Simulation summary

[r2SCAN+U] FeW3(PO4)6 in P1: mean atomic volume = 13.7 Å³/atom
[r2SCAN] intermetallic V2NiIr9 in P4/mmm: mean atomic volume = 13.7 Å³/atom
[r2SCAN+rVV10] NbS2 in P-6m2: mean atomic volume = 21.5 Å³/atom
[r2SCAN] GdO(OH) in P21/m: mean atomic volume = 11.6 Å³/atom
[r2SCAN+rVV10] C26H26Cl4P2W in P-1: mean atomic volume = 10.8 Å³/atom
[r2SCAN] thallium cadmium fluoride (Tl4CdF6) in R-3c: mean atomic volume = 19.5 Å³/atom
[r2SCAN] KAcTe2O8 in C2/m: mean atomic volume = 15.4 Å³/atom
[r2SCAN] intermetallic CaMg5 in F-43m: mean atomic volume = 25.8 Å³/atom